1. monoclinic RbBeAs (space group C2/m, No. 12): r2SCAN+rVV10 n-type DOS effective mass 0.88 m_0, effective density of states in the conduction band at room temperature 2.1e+19 cm⁻³, ΔE to next CB 0.29 eV, mh* 0.44 m_0, density-of-states mass md* for holes 3.5 m_0, effective density of states at the valence band edge at room temperature 1.6e+20 cm⁻³
2. LiCa2Zn2P3 (space group P63/mmc): r2SCAN meta-GGA n-type DOS effective mass 0.61 m_0, effective density of states in the conduction band at room temperature 1.2e+19 cm⁻³, ΔE to next CB 0.00 eV, mh* 0.47 m_0, density-of-states mass md* for holes 0.74 m_0, effective density of states at the valence band edge at room temperature 1.6e+19 cm⁻³